HISS run on Ti2Fe3Pt4 (space group C2/m) finished: density of states within about 0.2 eV of the Fermi level = 0.308 states/eV per atom, spin polarisation near the Fermi level = -3.31 %, largest spin moment on one atom = 3.425 μB
GGA-PBEsol run on (10-10) Ru3Co surface (space group P6_3/mmc), 4.6 Å film finished: density of states within about 0.2 eV of the Fermi level = 1.674 states/eV per atom
GGA-PBEsol run on (0001) iridium surface (space group P6_3/mmc), 4.4 Å film finished: density of states within about 0.2 eV of the Fermi level = 1.503 states/eV per atom
r²SCAN+D3(BJ)-ATM run on (111) Pd6Zn2B surface (space group Fm-3m), 4.6 Å film (remark: doubtful) finished: density of states within about 0.2 eV of the Fermi level = 0.406 states/eV per atom
HSE run on (110) ScHfAu4 surface (space group P4/mmm), 5.0 Å film finished: density of states within about 0.2 eV of the Fermi level = 0.483 states/eV per atom
HSE run on (110) RhPt2Al3 surface (space group P4/mmm), 6.2 Å film finished: density of states within about 0.2 eV of the Fermi level = 0.335 states/eV per atom
GGA-PBEsol run on Pt2Ag3, (110) film, about 9 Å thick ({210} on the underlying cubic axes), with Li for the outermost Ag finished: density of states within about 0.2 eV of the Fermi level = 0.585 states/eV per atom
HSE run on (110) Ir3InAl2 surface (space group P4/mmm), 4.2 Å film finished: density of states within about 0.2 eV of the Fermi level = 0.454 states/eV per atom
DFT-LDA run on (010) Sc3Co2Si4 surface (space group C2/m), 3.9 Å film finished: density of states within about 0.2 eV of the Fermi level = 0.848 states/eV per atom
optB88-vdW run on (11-20) Co4Pt2Cu surface (space group R-3m), 5.2 Å film finished: density of states within about 0.2 eV of the Fermi level = 1.152 states/eV per atom, spin polarisation near the Fermi level = -66.09 %, largest spin moment on one atom = 1.903 μB
r²SCAN run on RuIr3Co, (001) surface slab, about 10 Å thick (on the ordered crystal's own axes), with Ni for the outermost Ir finished: density of states within about 0.2 eV of the Fermi level = 1.232 states/eV per atom, spin polarisation near the Fermi level = 3.70 %, largest spin moment on one atom = 1.917 μB
rVV10 run on NiSn3 (space group P6_3/m) finished: density of states within about 0.2 eV of the Fermi level = 0.382 states/eV per atom
DFT-LDA run on Ti6Bi2N, (0001) film, about 14 Å thick (on the ordered crystal's own axes), with Sb for the outermost Bi finished: density of states within about 0.2 eV of the Fermi level = 1.291 states/eV per atom, largest spin moment on one atom = 0.000 μB
r²SCAN run on TiV2Mn (space group Immm), (100) surface, 4.4 Å film (remark: doubtful) finished: density of states within about 0.2 eV of the Fermi level = 0.834 states/eV per atom, spin polarisation near the Fermi level = 45.47 %, largest spin moment on one atom = 4.172 μB
HSE run on (010) Bi3SbTe2 surface (space group C2/c), 7.0 Å film finished: density of states within about 0.2 eV of the Fermi level = 0.415 states/eV per atom
HISS run on CoPdSb2 (space group P-3m1) finished: density of states within about 0.2 eV of the Fermi level = 0.413 states/eV per atom, mean Fermi velocity = 7.307 10⁵ m/s
HSE run on (001) CaIn3Bi2 surface (space group C2/c), 8.9 Å film (remark: doubtful: the cells may differ in a second way, such as a distortion that only some of them made, so their differences needn't come from the stated change) finished: density of states within about 0.2 eV of the Fermi level = 0.249 states/eV per atom
DFT-LDA run on UNI (space group P4/nmm), 2D form, 1 layer (remark: doubtful) finished: density of states within about 0.2 eV of the Fermi level = 1.903 states/eV per atom, spin polarisation near the Fermi level = 99.88 %
r²SCAN+rVV10 run on La2Pt3NiIn2 (space group P3m1) finished: density of states within about 0.2 eV of the Fermi level = 0.491 states/eV per atom
GGA-PBEsol run on (110) Ca3Mg2Ag surface (space group P4/mmm), 5.2 Å film finished: density of states within about 0.2 eV of the Fermi level = 0.796 states/eV per atom
DFT-LDA run on (110) Nb2CN surface (space group Cmc2_1), 8.2 Å film finished: density of states within about 0.2 eV of the Fermi level = 0.618 states/eV per atom
r²SCAN run on (010) HfTiMo2N4 surface (space group C2/m), 4.3 Å film finished: density of states within about 0.2 eV of the Fermi level = 0.547 states/eV per atom
DFT-LDA run on (11-20) TaCoNiSi3 surface (space group R3m), 3.9 Å film finished: density of states within about 0.2 eV of the Fermi level = 0.570 states/eV per atom
r²SCAN run on (110) TaW2Mo surface (space group Fm-3m), 9.0 Å film (remark: doubtful) finished: density of states within about 0.2 eV of the Fermi level = 0.642 states/eV per atom
GGA-PBEsol run on MgTi2Ir2, (101) surface slab, about 11 Å thick (on the ordered crystal's own axes), with Co for the outermost Ir finished: density of states within about 0.2 eV of the Fermi level = 0.820 states/eV per atom
GGA-PBEsol run on CaTaIr (space group P4/nmm), (100) surface, 4.5 Å film finished: density of states within about 0.2 eV of the Fermi level = 1.324 states/eV per atom
HSEsol run on CaZnGa3 (space group I4mm), (100) surface, 8.3 Å film finished: density of states within about 0.2 eV of the Fermi level = 0.352 states/eV per atom
GGA-PBEsol run on (100) TiIrAl2 surface (space group I-4m2), 9.7 Å film finished: density of states within about 0.2 eV of the Fermi level = 0.627 states/eV per atom
HSE run on (001) Mg6Ga5Al surface (space group Immm), 19.2 Å film (remark: doubtful) finished: density of states within about 0.2 eV of the Fermi level = 0.337 states/eV per atom
DFT-LDA run on SrCu2AsSb (space group P4/nmm) finished: density of states within about 0.2 eV of the Fermi level = 0.379 states/eV per atom
GGA-PBEsol run on (110) Mg5In4Al surface (space group P4/mmm), 9.0 Å film finished: density of states within about 0.2 eV of the Fermi level = 0.459 states/eV per atom
r²SCAN run on Mn2FeAl3 (space group P4/mmm), (101) surface, 5.4 Å film finished: density of states within about 0.2 eV of the Fermi level = 0.647 states/eV per atom, spin polarisation near the Fermi level = -27.79 %, largest spin moment on one atom = 3.827 μB